Calculated properties

compound	symmetry	theory	density of states at the Fermi energy [states/eV per atom]
La$_2$TiAlSe$_6$	P4/mmm, no. 123	DFT (PBE)	0.542